Computed values

| Formula | System | Functional | Remark | Result |
|---|---|---|---|---|
| amorphous InGaZnO4 (cooled at 3 K/ps) | In atom (bonded to 6 O at 2.04 to 2.54 Å), defect-free, quenched sample 8 | r²SCAN | such values missed their lab check, which had only other elements; a learned potential made the glass | C_Q(¹¹⁵In) 365 MHz; EFG tensor asymmetry 0.32 |
| 4H-SiC | Fe-for-Si substitution, 4H polytype, charge +2, spin 1, on the hexagonal site of Si, about C3v symmetry, nucleus: C with 4 Si at 1.88 to 1.90 Å, 4.74 Å from the atom with the most spin, mean of 6 alike | HSE06 | may be spin-contaminated | isotropic ¹³C hyperfine coupling constant -0.03 MHz; ¹³C anisotropic hyperfine parameter b (A∥ = a + 2b) -0.97 MHz; spin density integrated over the atom's Voronoi cell -0.023 electrons; atomic p spin population ρp (PAW sphere) -0.015 electrons |
| one Ti atom filling a monovacancy 4.4 Å beneath the Mo(110) surface | - | rev-vdW-DF2 | - | vertical offset of Ti above the highest atoms of the clean substrate -4.38 Å; off-centre displacement of the titanium atom 0.01 Å; Ti–Mo nearest-neighbour distance 2.73 Å; Ti Bader charge 1.05 e; Δr_max (host atoms) 0.02 Å |
| 5-cation-layer unsupported (011) slab of polar Pmn2_1 HfO2 | Miller indices referred to a 3.4 × 5.1 × 3.8 Å cell, under +1.5% biaxial strain, clean surfaces | r2SCAN+rVV10 | the same calculation in HSE06 missed its lab check; the k-mesh can miss a band edge | ionization energy from the bulk VBM at the positive polar surface 7.64 eV; bulk-referenced IP on the negative side of the polarization 7.64 eV |